DFT results

Formula & Symmetry & Case & Theory & IP [eV] \\
\hline
LiPbInO4 & Imma & (110) surface & r2SCAN+rVV10 & 6.46 \\